First-principles data

Q: What does optB88-vdW give for Hf3N6Nb2Zr (space group #187)?
A: The DOS near EF (about ±0.4 eV) is 0.339 states/eV per atom.

Task: estimate the r2SCAN result for the (010) surface of LaCoC2 (space group Amm2) (11.3 Å film).
Answer: calculated electronic band gap 0.00 eV

Task: estimate the rev-vdW-DF2 result for Cu4LaPt (space group #216).
Answer: DOS near EF (about ±0.4 eV) 0.449 states/eV per atom

Task: estimate the PBEsol result for a (11-20)-oriented Ca2GeSiZn2 surface (space group #187) (d_slab = 6.3 Å).
Answer: calculated electronic band gap 0.00 eV

Task: estimate the HSE06+D3(BJ) result for P substituting for Se in Ta3WS6Se2 (space group Imm2) (1 in 4).
Answer: DOS near EF (about ±0.4 eV) 0.327 states/eV per atom

Q: What does SCAN+rVV10 give for IrPtSi2Zr2 (space group #31) (remark: doubtful: it includes the strain energy of another functional's geometry)?
A: The E_f is -1.32 eV atom⁻¹.

Q: What does OFR2 give for monoclinic aluminum orthoniobate (space group #12)?
A: The calculated largest gap near EF is 3.726 eV and the calculated ε(lowest unoccupied) − ε(highest occupied) is 3.726 eV.

Q: What does r2SCAN give for a (100)-oriented Be4CdTe5 surface (space group #119) (d_slab = 8.1 Å)?
A: The electron affinity is 3.35 eV.

Q: What does WC give for AuCu4MgZn3 (space group #42) (remark: doubtful: it includes the strain energy of another functional's geometry)?
A: The energy relative to the composition-weighted average of AuCu4Zn4 and AuCu4Mg4 in their I4/mmm forms is -11.33 meV/atom.

Task: estimate the PBEsol result for a slab model of the (100) surface of GaScY (roughly 8 angstroms thick, using the ordered phase's crystallographic axes).
Answer: cell parameter a 4.460 Å, lattice parameter b 8.163 Å, average nearest-neighbor distance 2.795 Å and vertical distance between the top and bottom atoms 6.417 Å

Task: estimate the GFN1-xTB (tight binding) result for AsPt4S6Se5Zr2 (space group #156) (intermediate pair).
Answer: DOS near EF (about ±0.4 eV) 0.345 states/eV per atom

Q: What does HSE06 give for a (110)-oriented GaRh2V surface (space group #123) (d_slab = 3.9 Å)?
A: The DOS near EF (about ±0.2 eV) is 0.826 states/eV per atom.